formula, space group, case, functional, remark, ΔEf [eV]
Ga₃Zn₄Sr₂Ge, "C222, No. 21", "neutral antisite Ge on the Ga sublattice (GeGa) (4-fold site), 30-atom host supercell, chemical potentials taken from the elemental phases", mBEEF, doubtful: it includes the strain energy of another functional's geometry, 0.11
CuRh₉Ti₂, "P4/mmm, No. 123", "neutral Cu vacancy (VCu), 48-atom host supercell, chemical potentials taken from the elemental phases", DFT-PBEsol, -, 1.75